First-principles data

Within r2SCAN+D4, AsPSe3 (space group P21/c, no. 14) is found to have a bulk modulus of 18 GPa.
Within r²SCAN, Sn4SbTe2 (space group R3m, no. 160) is found to have a bulk modulus of 29 GPa.
Within r2SCAN+rVV10, MnHf3Se7 (space group Pnma, no. 62) is found to have a bulk modulus of 40 GPa.
lanthanum niobate (space group P21/c, no. 14) was studied in r2SCAN+rVV10, where its bulk modulus equals 135 GPa. Measurements on LaNbO4 (C2/c) find a bulk modulus of 111 GPa.
Pt3Sn (space group I4/mmm, no. 139) was studied in r²SCAN, where its bulk modulus equals 219 GPa.
Within r2SCAN+U, Ni15InAlSi7O32 (space group Cm, no. 8) is found to have a bulk modulus of 216 GPa.
Hf3Cu2Ag (space group Fd-3m, no. 227) was studied in r²SCAN, where its bulk modulus equals 124 GPa.
Pt4AlGe2Si (space group P21) was studied in r²SCAN, where its bulk modulus equals 170 GPa.
Within r²SCAN, Hf2Ge2AsTe (space group P4mm, no. 99) is found to have a bulk modulus of 108 GPa.
Within r2SCAN+rVV10, La3SiTe2 (space group C2/c, no. 15) is found to have a bulk modulus of 59 GPa.
Nb16Co16GaGe15 (space group P-42m) was studied in PBEsol, where its bulk modulus equals 197 GPa.
Cs2LiPO4 (space group F-43m, no. 216) was studied in r²SCAN, where its bulk modulus equals 51 GPa.